Calculated properties

compound & space group & method & volume per atom [A^3/atom] \\
\hline
LiCd$_2$GaS$_4$ & I$\bar{4}$2m, no. 121 & r2SCAN-L & 22.7 \\
Ba4Cu3AuAs4 & Imm2 & MACE-MPA-0 (machine-learned potential) & 26.3 \\
Ba$_2$PN$_3$ & Cmcm, no. 63 & DFT (PBEsol) & 17.0 \\
LiTl2GaF6 & P-3m1 & DFT (PBEsol) & 15.1 \\
BaCu$_2$Si & C2/m, no. 12 & hybrid DFT (HSE06) & 21.7 \\
AuAg4 & I4/mmm & DFT (r2SCAN) & 17.3 \\
barium metatantalate & C2/m, no. 12 & DFT (r2SCAN) & 15.7 \\
RuPdPtO$_6$ & P312, no. 149 & r2SCAN+rVV10 & 11.4 \\
CsKTe$_3$ & Cmc2$_1$, no. 36 & vdW-DF-cx & 40.6 \\
Pd5Zn & C2/m & HISS & 14.7 \\
Sn$_2$GeCl$_8$ & P2$_1$/c, no. 14 & rVV10 & 26.3 \\
HfTaS2Se2 & C2/m & rVV10 & 22.9 \\